DFT results

Crystal, System, Theory, Remark, "log10 of the reactive sticking coefficient at 300 °C, neglecting site blocking by the layer"
decomposition of surface-bound HCOOH to surface-bound HCOO and H on Mo(110) with 1.8 coadsorbed CH2CHCHCH2 per nm², simulation cell of 1.12 nm² in the surface plane, harmonic transition-state theory on r2SCAN+rVV10//rev-vdW-DF2, the same calculation in rev-vdW-DF2 missed its lab check on clean surfaces' barriers; the layer has a lower arrangement that the search missed; any barrier to entering the layer is left out, 0.0
"N2H4(ads) → NH2NH(ads) + H(ads) on Ru(0001) with 1.3 nm⁻² of preadsorbed 2,4-dimethylpentadienyl", "1.59 nm² cell, dmpd: 2,4-dimethylpentadienyl", harmonic transition-state theory on rev-vdW-DF2, this method missed its lab check on clean surfaces' barriers; any barrier to entering the layer is left out, 0.0